| Crystal | Symmetry | System | Theory | Remark | Result |
|---|---|---|---|---|---|
| amorphous In-Ga-Zn-O (In:Ga:Zn = 2:1:3) | - | Ga atom (bonded to 4 O; 3.57 Å from the defect) at interstitial H (charge -1; as a hydroxyl; nearest metals Zn at 2.4 Å, Zn at 2.5 Å, In at 2.6 Å, In at 2.6 Å and In at 2.7 Å) | LAK on r2SCAN geometries | such values missed their lab check; a learned potential made the glass; metals trap two of the electrons, and in HSE06 such forms are almost never as stable as charge +1; includes a lasting rearrangement of the glass; the sign means little, as η is near 1 | C_Q(⁷¹Ga) 16.8 MHz |
| the Si-terminated fluorite CoSi2(111) / 8.2 S atoms per nm² / Si-terminated fluorite CoSi2(111) junction | - | listed from the bottom up, close-packed rows parallel, the two leads aligned | RPBE | the same calculation in r2SCAN missed its lab check; an idealized interface | work of separation W_sep at the weakest plane 0.42 J/m2 |
| isolated system of one neutral nickel atom and one neutral hafnium atom | - | lowest-lying state found, measured from the free-atom dissociation limit | scalar-relativistic Hartree-Fock | not checked against measurements; lacks spin-orbit coupling, which matters here | V(r = 1 Å) 133.7 eV; V(r = 1.1 Å) 81.58 eV; V(r = 1.2 Å) 50.55 eV; V(r = 1.3 Å) 32.04 eV; V(r = 1.4 Å) 21.12 eV; V(r = 1.5 Å) 14.51 eV |
| scandium-doped wurtzite AlN (33.3% of cation sites) with dopants filling consecutive basal planes in turn | - | Al32Sc16N48 supercell, zero stress | HSE06 | the same calculation in r2SCAN+rVV10 missed its lab check | kt² 9.2 % |
| non-crystalline In-Ga oxide of metal composition In:Ga = 1:1 | - | O atom (bonded to 1 In and 2 Ga; 3.14 Å from the defect) at an O vacancy (charge 0; the missing O was bonded to 2 In and 1 Ga; nearest metals In at 1.8 Å, In at 2.3 Å, Ga at 3.0 Å, Ga at 3.1 Å and Ga at 3.3 Å) | r2SCAN | not checked against measurements; a learned potential made the glass; with the core hole its sign may differ | initial-state O 1s core-level binding energy shift relative to the O average in the defect-free film -0.50 eV; defect-induced initial-state shift in the O 1s binding energy of the same atom -0.01 eV |
| solid Zr(C5Me5)(BH4)2Cl | - | molecular solid, space group: P21/c, formula units per primitive cell: 4 | rev-vdW-DF2 | - | dens. 1.417 g/cm3; unique-axis length 14.383 Å |
| diamond cubic Si | Fd-3m, #227 | Zr_i defect, charge 0, spin 1, about C3v symmetry, nucleus: Si with 4 Si at 2.34 to 2.47 Å and 1 Zr at 2.78 Å, 2.78 Å from the atom with the most spin, mean of 3 alike | r2SCAN on HSE06 geometries | the ground state is unsure; not fully relaxed | spin density integrated over the atom's Voronoi cell 0.124 electrons |
| wurtzite GaN with Mg on 6.25% of the cation sites and Mo on 2.08% of the cation sites | - | stress-free, one quasi-random Ga44Mg3MoN48 cell | r2SCAN+rVV10 | - | mean Bader charge on Ga atoms 1.66 e; mean Bader charge on Mg atoms 1.70 e; mean Bader charge on Mo atoms 2.26 e; mean Bader charge on N atoms -1.68 e |
| Al at the Σ13 symmetric tilt grain boundary of hcp Ru with boundary plane (31-40) and tilt axis [0001] | - | one segregated atom for every 0.83 nm² of boundary | PBEsol | the same calculation in r2SCAN missed its lab check | energy change on moving the solute from a substitutional site in bulk Ru to the most stable segregation site -0.80 eV |
| a-HfO2 (6.7 OH/nm²) | - | reaction Hf(NMe2)4 → HfC8H24N4(H)* (in which the surface's O-H bond parts, with what it took from the surface in brackets; Hf(NMe2)4 = tetrakis(dimethylamido)hafnium) at a full inhibitor layer of 1,3-dimethylimidazol-2-ylidene (bound by IMe + H* → C5H9N2*; 0.8 per nm²), surface cell area 1.19 nm², p = 10 Pa | transition-state theory on HSE06-D3(BJ)//r2SCAN+rVV10 | not checked against measurements; crowded by its periodic images; one patch of a glass that a learned potential made; with estimated vibrations | decadic logarithm of the rate coefficient in s⁻¹ for reaction out of the adsorbed state at 250 °C 9.6 |
| methylated amorphous SiO2 (a model of SiOCH), with 2.8 Si-CH3 and 1.4 OH per nm² | - | pentakis(dimethylamido)tantalum adsorbed on a full inhibitor layer of acetic acid (bound by AcOH + OH* → C2H3O2* + H2O; 0.7 per nm²), 1.45 nm² cell | transition-state theory on HSE06-D3(BJ)//r2SCAN+rVV10 | not checked against measurements; one patch of a glass that a learned potential made; the slab may have a lower form; with estimated vibrations | log10 of the rate constant for non-dissociative desorption in s⁻¹ at 150 °C 11.8 |
| interstitial C at the asymmetric 61.9° grain boundary (1 -5 5)/(-7 -1 1) (Σ17) in bcc Mo | - | site ranked 14 of 64 from the most stable by a learned potential, 0.71 solute atoms per nm² | LAK + Landauer transport | the same calculation in r2SCAN missed its lab check on pure metals' clean boundaries | segregation-induced change in GB specific resistance 0.045 fΩ m²; RA 1.07 fΩ m²; electron reflection coefficient R (mean), (1 -5 5) side incidence 54.2 %; electron reflection coefficient R (mean), (-7 -1 1) side incidence 56.8 %; area-normalized Landauer conductance 0.5184 ×10¹⁵ S/m² |
| gas-phase reaction Mo(cyclo[CH2CHCHCHCHCHCH])(CO)2 + SiH3OH → MoH(cyclo[CH2CHCHCHCHCHCH])(OSiH3)(CO)2 | - | second reactant: a molecular model of a lone silanol, in its smallest model; surface modeled: silica | ωB97X-D3(BJ) | - | ΔS_rxn at 298 K and 1 bar -170.7 J/(mol K); ZPE correction to ΔH_rxn -0.4 kJ mol⁻¹ |
| aqueous-phase Si–Cl hydrolysis of SiCl2(OH)-Cl by H2O | - | 3 additional explicit water molecules, pure water, associative mechanism | ωB97M-V/C-PCM//B3LYP-D4 | this method missed its lab check; the change with temperature is unreliable | log10(k_Eyring/s⁻¹) per bond at 80 °C in pure water 6.4; log10(k_Eyring/s⁻¹) per bond at 160 °C in pure water 6.2 |
| gaseous CrS3 | - | name: chromium trisulfide | binary-encounter-Bethe (BEB) theory on Hartree-Fock orbitals with an ωB97M-V threshold | not checked against measurements; its ionization threshold is unsure; Hartree-Fock's electronic state may differ from DFT's; spin-contaminated | electron-impact TICS at 70 eV 12.6 Å²; electron-impact TICS at 100 eV 12.1 Å²; electron-impact TICS at 200 eV 9.50 Å²; electron-impact TICS at 500 eV 5.56 Å²; electron-impact TICS at 1000 eV 3.37 Å² |
| 3C-SiC | - | vacancy-assisted diffusion of substitutional O on C sites, path: the lowest for long-range travel, charge +2 | PBEsol | not checked against measurements | migration barrier 4.66 eV |
| gaseous B(CF3)Cl2 | - | - | PBE0-D3(BJ) | - | central-atom-to-ligand B-C distance 1.617 Å; central-atom-to-ligand B-Cl distance 1.723 Å; IAO atomic charge at the B center 0.16 e; Bader charge of the central B atom 2.04 e |
| the gas-phase dissociation GeH3(tBu)⁺ → GeH2(tBu)⁺ + H | - | - | ωB97M-V//ωB97X-D3(BJ) | not checked against measurements | dissociation energy (T = 0 K) 1.84 eV |
| one W adatom on strained Cu(111) (εxx = εyy = +3%) | - | - | PBEsol | the same calculation in r2SCAN+rVV10 missed its lab check on metal adatoms | Eb of the adatom relative to the free atom (negative = bound) -3.639 eV |
| non-crystalline InGaZnO4 | - | Zn atom (bonded to 4 O; to 5 O without the defect; 2.41 Å from the defect) at interstitial H (charge -1; as a hydroxyl; nearest metals Zn at 2.4 Å, Ga at 2.7 Å, In at 2.8 Å, In at 2.9 Å and Zn at 3.3 Å) | r2SCAN | not checked against measurements; a learned potential made the glass; metals trap two of the electrons, and in HSE06 such forms are almost never as stable as charge +1; includes a lasting rearrangement of the glass; without the cell's charged background, about 0.2 eV higher per unit of positive charge; with the core hole its sign may differ | initial-state Zn 1s core-level binding energy shift relative to the Zn average in the defect-free film 0.66 eV; defect-induced initial-state shift in the Zn 1s binding energy of the same atom 0.67 eV |
| HF2⁻-mediated W–O bond breaking with NH4⁺ participation in the WO3 model compound WO2(OH)-OWO2OH in water | - | explicit solvation by 3 extra waters, 1 molar etchant in preassociated form, bond from metal to entering group formed first | ωB97M-V/SMD//B3LYP-D4 | this method missed its lab check; the metal has fewer neighbors than in many solids, so may react far more easily than its film; the metal may hold too few waters; ωB97M-V's barriers on metals are below measured ones; forms with a further bridge, which can be much lower, were left out | Δ‡G at 25 °C (greatest increase from the reactants or any preceding local minimum) 48.9 kJ mol⁻¹; lg(k/s⁻¹) per bond from Eyring theory at 25 °C and c(preassociated etchant) = 1 mol/L 4.2 |
| isolated slab with 5 metal-atom layers built from bulk P21/c Hf0.5Zr0.5O2 in the (100) orientation | - | Hf/Zr/Hf/Zr plane sequence, bare faces | HSE06 on r2SCAN+rVV10 geometries | not checked against measurements | surface energy γ (mean of both faces) 1.93 J/m2; energy with respect to the bulk monoclinic (P21/c) phase 661.5 meV per cation; abs. face-to-face vacuum-level offset 0.25 eV |
| Ni(CH3N(CH2)CH2CH2N(CH3)CH3)Cl2 on the mixed Al/Ni termination of NiAl(110) | - | - | r2SCAN+rVV10//rev-vdW-DF2 | the same calculation in rev-vdW-DF2 missed its lab check; some starts fell apart, so it may be short-lived | reaction energy of formation from solid nickel and the gases CH4, NH3, HCl and H2 3.99 eV |
| interstitial H atom in the vicinity of the a-HfO2/a-SiO2 interface | - | 2.3 Å from interface 2 in a-SiO2, bonded to 1 O for q = +1 and to 1 Si for q = -1 | r2SCAN | one site in one model; a metastable level in HSE06; includes a wider rearrangement of the stack; the H stays a proton, with its electrons on the stack's own atoms; its depth differs with its charge; the same calculation in HSE06 missed its lab check | +1/0 trap level above the valence band edge of amorphous HfO2 4.30 eV |
| non-crystalline In-Ga oxide of metal composition In:Ga = 1:2 | - | O atom (bonded to 1 In and 2 Ga; 3.25 Å from the defect) at interstitial H (charge -1; as a hydroxyl; nearest metals In at 2.6 Å, In at 2.7 Å, Ga at 2.9 Å, Ga at 3.0 Å and Ga at 3.2 Å) | LAK on r2SCAN geometries | such values missed their lab check; a learned potential made the glass; metals trap two of the electrons, and in HSE06 such forms are almost never as stable as charge +1; includes a lasting rearrangement of the glass | ¹⁷O quadrupolar coupling constant C_Q 3.12 MHz |
| bare (100) face of TiN | - | reaction HfCl4 → HfCl3* + Cl* at a full inhibitor layer of 3-hexyne (bound by hexyne → C6H9* + ½ H2; 2.8 per nm²), less one molecule per cell,, surface cell area 1.78 nm² | optB88-vdW//r2SCAN+rVV10 | not checked against measurements; its electronic state is in doubt | apparent activation energy relative to the separated reactants -0.98 eV; activation barrier relative to the adsorbed state 0.86 eV; ETS(inhibited) − ETS(uninhibited), each at its best site 0.86 eV; energy change of reaction from isolated reactants to adsorbed products -1.00 eV |
| Si–Si bond cleavage by aqueous OH⁻ at the (100)-like Si(OH)F-Si edge site of the H-terminated Si10 cage cluster | - | 3 added explicit waters, c(etchant) = 1 mol/L, along the associative path | ωB97M-V/C-PCM//B3LYP-D4 | this method missed its lab check; the change with temperature is unreliable | log10 of the Eyring rate constant per bond (s⁻¹) at 80 °C and 1 M etchant 4.7 |
| AlEt3 adsorbed on a free monolayer of WSe2 | - | adsorbed as the whole molecule, 0.66 per square nanometre | HSE06-D3//r2SCAN+rVV10 | not checked against measurements; counts from the monomer, though the vapour can be largely dimers | adsorption energy (negative if bound) -1.15 eV |
| gaseous ZrCl3(NEt2) | - | name: trichloro(diethylamido)zirconium | ωB97M-V//ωB97X-D3(BJ) | - | N 2p character of the vertically ionized orbital 61 %; C 2p character of the vertically ionized orbital 10 %; Zr 4d character of the vertically ionized orbital 10 %; H 1s character of the vertically ionized orbital 9 %; Cl 3p character of the vertically ionized orbital 7 %; hole-orbital RMS radius (vertical ionisation) 1.8 Å |
| bare Ir(111) | - | reaction SiH2Cl* → SiH2* + Cl* (further dissociation; following SiH2Cl2 → SiH2Cl* + Cl*; the grafted Si is bonded to two Ir of the surface), 1.02 nm² cell | transition-state theory on r2SCAN+rVV10 | not checked against measurements; a ligand had already left the adsorbed group, unlike in the equation; the starting fragment isn't quite the equation's | log10 k (k in s⁻¹) at 100 °C 10.0; log10 k (k in s⁻¹) at 200 °C 10.5; log10 k (k in s⁻¹) at 300 °C 10.8; log10 k (k in s⁻¹) at 400 °C 11.1 |
| a-Al2O3 (7.2 OH/nm²) | - | full inhibitor layer of hexamethyldisilazane (bound by SiMe3(NHSiMe3) + H* → SiC3H9* + SiC3H11N), 1.11 nm² periodic slab, molecular surface concentration 2.7 nm⁻² | HSE06-D3(BJ)//r2SCAN+rVV10 | r2SCAN+rVV10 missed its lab check on layers' densities and losses; one patch of a glass that a learned potential made; the slab has a lower form; this layer may not form | mean reaction energy, ΔE_rxn, per molecule -0.94 eV; ΔE for re-adding the most weakly bound molecule to the layer -0.83 eV |
| zinc blende Al0.75Sc0.25N doped with Si on 6.25% of cation sites, charge-compensated by cation vacancies on 2.08% of cation sites | - | relaxed lattice parameters and positions (zero stress), one Al32Sc12Si3N48 SQS, no configurational averaging | PBEsol | not checked against measurements | energy above the wurtzite phase 86.4 meV per formula unit |